First-principles data

1. BiZnSr2Sb in P2_1/m, No. 11: r2SCAN+rVV10 Sb 5s orbital occupancy per atom 1.8, antimony 5s band centre (filled states only, Fermi level at zero) -8.72 eV, Sb 5p orbital occupancy per atom 4.8, antimony 5p band centre (filled states only, Fermi level at zero) -1.57 eV